Gd2CF2 (P-3m1, #164)
functional: HSE
magnetic moment per atom: 2.80 μ_B/atom

Fe2CoNiB2 (Fmm2)
functional: r2SCAN+rVV10
magnetic moment per atom: 1.04 μ_B/atom

Al5Ag2IrRu (Pmm2, #25)
functional: GGA-PBE
magnetic moment per atom: 0.09 μ_B/atom

Pt6FeMn (Fm-3m, #225)
functional: GGA-PBE
magnetic moment per atom: 1.09 μ_B/atom

Fe2RuBiO6 (R3, #146)
functional: GGA-PBEsol
magnetic moment per atom: 0.10 μ_B/atom

CsCoGaF6 (Imma)
functional: PBE+U
magnetic moment per atom: 0.00 μ_B/atom

Cr2Sr3O6 (R-3c, #167)
functional: r²SCAN
magnetic moment per atom: 0.00 μ_B/atom

Ni3PdCo2Ru2 (Pmm2, #25)
functional: PW91
magnetic moment per atom: 0.68 μ_B/atom